rutile GeO₂ (P42/mnm) doped with Ta on 4.17% of the Ge sites (1.5×10²¹ cm⁻³) (neutral dopants in a periodic supercell, undoped r2SCAN lattice parameters, without SOC) was studied in HSE06 on r2SCAN geometries (remark: not checked against measurements), where its dopant scattering potential for electrons (rms matrix element times cell volume, between states 0.73 Å⁻¹ apart and 1.54 eV from the band edge) equals 30 eV Å³.